DFT results

Calculations on BiAlTeO6 (P312) with r²SCAN yield a modulus of the oxygen nuclear quadrupole coupling e²Qq/h of 6.25 MHz and a highest NQR transition frequency for O of 1.74 MHz.
Calculations on Pt₃CaAs (I4mm, tetragonal) with r²SCAN yield a modulus of the arsenic nuclear quadrupole coupling e²Qq/h of 51.1 MHz and a highest NQR transition frequency for As of 25.6 MHz.
Calculations on CrCaTlCl₆ (P3̄1c, trigonal) with r²SCAN+U+rVV10 yield a modulus of the chlorine nuclear quadrupole coupling e²Qq/h of 22.4 MHz and a highest NQR transition frequency for Cl of 11.6 MHz.
With r²SCAN, we obtain for K3LiAs2O7 (C2221) a modulus of the arsenic nuclear quadrupole coupling e²Qq/h of 110 MHz and a highest NQR transition frequency for As of 55.3 MHz.